Computed values

Rb2Ni3S4 in Fmmm was studied in r2SCAN, where its hole effective mass along the a axis equals 1.8 m_0 and its hole effective mass along the b axis equals 1.8 m_0.